Calculated properties

According to PET-OMat-S+D3(BJ) (machine-learned potential), BiSbSe3 [Cm] has an atomic volume of 27 Å^3/atom.